DFT results

At the LDA level, ilmenite sodium metaantimonate (+1% biaxial strain parallel to (0001)) (remark: doubtful) shows a reciprocal of the direction-averaged inverse hole effective mass of 4.300 m_0.

At the LDA level, trigonal SSeZn$_2$ [P3m1, no. 156] (+1% biaxial strain parallel to (0001)) shows a volume per atom of 21 A^3/atom.

At the HSE06@PBE level, tetragonal lithium zinc orthophosphate [I$\bar{4}$, no. 82] (uniaxial [001] strain of +2%, laterally clamped) shows a theoretical band gap E$_g$ of 6.1 eV.

At the GGA-PBEsol level, hexagonal Li$_2$OSe [P6$_3$mc, no. 186] shows a volume per atom of 13 A^3/atom.

According to HSE06, trigonal Hg$_4$S$_7$SeZn$_4$ [P3m1, no. 156] has a theoretical band gap E$_g$ of 1.0 eV.

According to r²SCAN, CsCdVF<sub>6</sub> [#74] has a net magnetization of 0.0 μB/atom.

According to GFN1-xTB (tight binding), SiGe [I-4m2] has a volume per atom of 18 A^3/atom.

According to PET-OMat-S (machine-learned potential), hexagonal InMo$_3$Se$_3$ [P6$_3$/m, no. 176] has a volume per atom of 23 A^3/atom.